- gaseous Sn(Me-amd)2⁻, doublet, rearranged, anion of: bis(N,N'-dimethylacetamidinato)tin: ωB97X-D3(BJ) (remark: the ion is at best metastable) shortest Sn–N interatomic distance 2.185 Å